First-principles data

Formula, System, Functional, Shortest adsorbate–surface W–S distance [Å], Largest change in W-F bond length on adsorption [Å]
WF6/zb-ZnS(110) (clean), molecularly adsorbed at 0.82 per nm², r²SCAN+rVV10, 2.74, 0.076